diamond cubic Si in Fd-3m, interstitial Ta, charge 0, spin 1/2, about C3v symmetry, nucleus: Si with 4 Si at 2.36 Å, 5.93 Å from the atom with the most spin, mean of 3 alike
functional: PBEsol on HSE06 geometries
remark: sensitive to the k-mesh; the isotropic part lacks core polarization
²⁹Si Fermi contact term: -13.2 MHz
A_dip(²⁹Si) (A∥ = A_iso + 2A_dip): -0.95 MHz

β-carborundum, native C interstitial, 3C polytype, charge 0, spin 1, about D2d symmetry, nucleus: Si with 4 C at 1.88 to 1.90 Å, 3.05 Å from the atom with the most spin, mean of 4 alike
functional: PBEsol on HSE06 geometries
remark: not a gapped ground state in this method; the isotropic part lacks core polarization
²⁹Si Fermi contact term: -4.20 MHz
A_dip(²⁹Si) (A∥ = A_iso + 2A_dip): -0.33 MHz

beta-trisilicon tetranitride in #176, pair made of Si-site B and interstitial H, charge -1, spin 1/2, about C1 symmetry, nucleus: Si with 4 N at 1.73 to 1.74 Å, 2.79 Å from the atom with the most spin
functional: DD-PBE0 on HSE06 geometries
remark: this charge is never the stable one; the isotropic part lacks core polarization
²⁹Si Fermi contact term: -2.07 MHz
A_dip(²⁹Si) (A∥ = A_iso + 2A_dip): -0.49 MHz